Simulation summary

Hf(NEtMe)4 adsorbed on Ge(100)-(2×1), with one OH and one H on each dimer, and every OH on the same side of the row (coverage 0.39 per nm², reacted: HfC12H33N4 (with H from the surface, on O)) was studied in rev-vdW-DF2//r2SCAN+rVV10 (remark: not checked against measurements; other products may be lower), where its reactive adsorption energy from the gas (negative if exothermic) equals -2.21 eV.

CH2 adsorbed on the α-cristobalite SiO2 (101) surface with 2.4 OSiMe3 nm⁻² and 2.4 OH nm⁻² (coverage 0.61 per nm², reacted: C2H5 (with CH3 from the surface, on Si)) was studied in r2SCAN+rVV10 (remark: not checked against measurements; one of several forms of this termination; other products may be lower), where its reactive adsorption energy from the gas (negative if exothermic) equals -4.23 eV.

hexafluoroacetylacetone (enol) adsorbed on hydroxylated bixbyite In2O3(111), with 3.4 bridging OH per nm² (coverage 0.56 per nm², reacted: split into C5HO2F6 (on In) and H (on O), 1 O-H bond opened) was studied in HSE06-D3//r2SCAN+rVV10 (remark: not checked against measurements; other products may be lower), where its reactive adsorption energy from the gas (negative if exothermic) equals -1.91 eV.

Within RPBE-D3//r2SCAN+rVV10, SF6 on the bare In0.5Ga0.5As(110) surface (coverage 0.69 per nm², reacted: split into SF3 (unbound), F (on In), F (on As) and F (on Ga), 3 S-F bonds opened) (remark: the same calculation in r2SCAN+rVV10 missed its lab check; the alloy is an ordered stand-in; other products may be lower) is found to have a reactive adsorption energy from the gas (negative if exothermic) of -2.66 eV.

Within RPBE-D3//r2SCAN+rVV10, SiH2(NEt2)2 adsorbed on chlorinated rutile TiO2(110), with 2.6 terminal Cl and 2.6 bridging Cl per nm² (coverage 0.44 per nm², reacted: its Si on 1 O, rearranged, and in the adsorbate 1 Si-H bond opened and 1 N-H bond formed) (remark: not checked against measurements; depends on the slab's thickness; other products may be lower) is found to have a reactive adsorption energy from the gas (negative if exothermic) of -2.77 eV.

B2H6 on the bare Cu2O(111) surface (coverage 0.81 per nm², reacted: 1 of its B on 1 Cu, 1 of its B on 1 O, 2 of its H on 1 Cu, rearranged, and in the adsorbate 1 B-H bond opened) was studied in HSE06-D3//r2SCAN+rVV10 (remark: not checked against measurements; other products may be lower), where its reactive adsorption energy from the gas (negative if exothermic) equals -1.72 eV.

Within r2SCAN+rVV10, EtOH adsorbed on bare tetragonal SrTiO3(001), SrO-ended (coverage 0.83 per nm², reacted: split into C2H5O (on Sr) and H (on O), 1 O-H bond opened) (remark: not checked against measurements; the real surface's reconstruction is left out) is found to have a reactive adsorption energy from the gas (negative if exothermic) of -1.61 eV.

Within r2SCAN+rVV10, Ta(NMe2)5 adsorbed on bare GaN(10-10) (coverage 0.55 per nm², reacted: split into TaC8H24N4 (on Ga and N) and C2H6N (on Ga), 1 Ta-N bond opened) (remark: not checked against measurements; other products may be lower) is found to have a reactive adsorption energy from the gas (negative if exothermic) of -2.68 eV.

Within rev-vdW-DF2, SiH2(NHtBu)2 adsorbed on bare TiN(111), ending in Ti (coverage 0.68 per nm², reacted: split into SiC8H21N2 (on Ti) and H (on Ti), 1 Si-H bond opened) (remark: the same calculation in r2SCAN+rVV10 missed its lab check; other products may be lower) is found to have a reactive adsorption energy from the gas (negative if exothermic) of -4.28 eV.

GaMe3 adsorbed on bare Si(111), with adatoms and rest atoms (2×2) (coverage 0.65 per nm², reacted: split into GaC2H6 (on Si) and CH3 (on Si), 1 Ga-C bond opened) was studied in HSE06-D3//r2SCAN+rVV10 (remark: the same calculation in r2SCAN+rVV10 missed its lab check; other products may be lower), where its reactive adsorption energy from the gas (negative if exothermic) equals -2.76 eV.

Within ωB97M-V//r2SCAN+rVV10, acetylacetone (enol) adsorbed on bare 4H-SiC(11-20) (coverage 0.93 per nm², reacted: split into C5H7O2 (on C and Si) and H (on C), 1 O-H bond opened and 1 C-C bond formed) (remark: the same calculation in r2SCAN+rVV10 missed its lab check; other products may be lower) is found to have a reactive adsorption energy from the gas (negative if exothermic) of -5.64 eV.

Within r2SCAN+rVV10, B2H6 adsorbed on bare hexagonal La2O3(0001) (coverage 0.83 per nm², reacted: 1 of its B on 1 O, 3 of its H on 1 La, 1 of its B on 1 La, rearranged, and in the adsorbate 1 B-H bond opened) (remark: not checked against measurements; other products may be lower) is found to have a reactive adsorption energy from the gas (negative if exothermic) of -1.78 eV.